Calculated properties

crystal	space group	functional	remark	excess enthalpy over a mechanical mixture of R3̄m Sr₃V₂O₈ and R3̄m Sr₃As₂O₈ [meV atom⁻¹]
Sr₃VAsO₈	R3m	HSE06	doubtful: it includes the strain energy of another functional's geometry	-0.283